Simulation summary

## orthorhombic Hf3FeN in Cmcm, orthorhombic
r2SCAN results
plasma energy: 2.14 eV
rms electron group velocity at EF: 2.20 ×10⁵ m/s
ρλ: 25.8 ×10⁻¹⁶ Ω m²
lowest Drude plasma frequency: 1.44 eV
maximum plasma frequency: 2.97 eV
resistivity × MFP along the best axis: 14.2 ×10⁻¹⁶ Ω m²

## orthorhombic MoRh2B4 in Immm, orthorhombic
r2SCAN results
plasma energy: 4.48 eV
rms electron group velocity at EF: 5.32 ×10⁵ m/s
ρλ: 14.0 ×10⁻¹⁶ Ω m²
lowest Drude plasma frequency: 3.59 eV
maximum plasma frequency: 5.22 eV
resistivity × MFP along the best axis: 10.7 ×10⁻¹⁶ Ω m²

## orthorhombic Ag3Zn4In in Pmma, orthorhombic
r2SCAN results
plasma energy: 7.53 eV
rms electron group velocity at EF: 12.5 ×10⁵ m/s
ρλ: 11.3 ×10⁻¹⁶ Ω m²
lowest Drude plasma frequency: 7.25 eV
maximum plasma frequency: 7.96 eV
resistivity × MFP along the best axis: 10.7 ×10⁻¹⁶ Ω m²

## tetragonal Rh2In2Ga in P4/mbm, tetragonal
r2SCAN results
plasma energy: 4.31 eV
rms electron group velocity at EF: 4.76 ×10⁵ m/s
ρλ: 15.0 ×10⁻¹⁶ Ω m²
lowest Drude plasma frequency: 3.63 eV
maximum plasma frequency: 5.41 eV
resistivity × MFP along the best axis: 12.0 ×10⁻¹⁶ Ω m²